Within PBE+D3(BJ), willemite-II Si$_3$N$_4$ is found to have an E − E(P63/m) of 74.45 meV atom⁻¹.